Simulation summary

Calculations on a substitutional Br impurity at the O site in pyrite-type IrO2 (1 in 16) with DFT-LDA (remark: doubtful: it includes the strain energy of another functional's geometry) yield a substitution energy of 5.5 eV.
With DFT (PBEsol), we obtain for a neutral Cd vacancy defect in CdIn2S2Se2 [C2] (35-atom cell) a net spin moment of the cell of 1.993 μB and a largest spin moment on one atom of 0.336 μB.
In experiments on BaZrO3 (perovskite type, Pm-3m), the density is 6.232 g/cm³ (X-ray cell volume). With DFT (PBEsol), we obtain for BaZrO3 [Imma] a density of 6.293 g/cm³, a lattice constant a of 5.908 Å, a lattice constant b of 8.345 Å and a lattice constant c of 5.921 Å.
With HSE12s+SOC, we obtain for a (001) film of AuBi (about 12 Å thick, with Cu for the outermost Au) a computed band gap of 0.0 eV.
With DFT (PBEsol), we obtain for MgRuAs [P-62m] an elastic constant C33 of 167.5 GPa, an elastic constant C44 of 59.65 GPa, a Poisson's ratio (Hill average) of 0.321, a longitudinal speed of sound in a polycrystal of 5.570 km/s, a transverse speed of sound in a polycrystal of 2.859 km/s and an elastic Debye temperature of 383.3 K.
Calculations on AgZnAsO4(100) surface [I-4] (7.5 Å film) with r²SCAN+rVV10 yield an ionization energy of 6.8 eV.
With HSE06 hybrid DFT, we obtain for a substitutional Zr impurity at the Ti site in HfTi2Pt4Sb4 [I-42m] (1 in 8) a computed widest gap near the Fermi level of 1.483 eV and a computed gap between filled and empty levels of 1.483 eV.
With PET-OMat-S (machine-learned potential), we obtain for V3Ir5 [Amm2] a shear modulus (Hill average) of 143.6 GPa, a Young's modulus (Hill average) of 368.0 GPa, a Poisson's ratio (Hill average) of 0.282, a longitudinal speed of sound in a polycrystal of 5.350 km/s, a transverse speed of sound in a polycrystal of 2.949 km/s and an elastic Debye temperature of 405.9 K.
With DFT (PBEsol), we obtain for Y2Pd6B(0001) surface [R-3m] (9.3 Å film) a surface energy of 1.4 J/m2.
With PBEsol+DMFT, we obtain for Al2CoCu2 [Fmmm] a computed band gap of 0.0 eV.
With r²SCAN+rVV10, we obtain for a substitutional Mg impurity at the In site (site 2 of 5) in In5GaP3As3 [Pm] (1 in 10) a substitution energy of 0.1 eV.
With r2SCAN meta-GGA, we obtain for neutral interstitial Cl in CsFeCl4 [Pnma] (24-atom cell) a largest shift of a host atom of 1.655 Å.
With DFT (PBEsol), we obtain for a neutral Co vacancy defect (8-fold site) in Co5Si3 [P63/mcm] (32-atom cell) a mean outward shift of the defect site's first shell of neighbours of -0.084 Å and a largest shift of a host atom of 0.101 Å.
With BEEF-vdW, we obtain for YbPt2B [P6222] a density of states within about 0.4 eV of the Fermi level of 0.370 states/eV per atom.
With optB88-vdW, we obtain for Ru2B3 [P63/mmc] a density of states within about 0.4 eV of the Fermi level of 0.211 states/eV per atom.
With HSEsol, we obtain for a neutral Si-on-Sn antisite (next to 3 Ge and 1 Si) in SnGeSi4 [P3m1] (36-atom cell) a density of states within about 0.4 eV of the Fermi level of 0.019 states/eV per atom.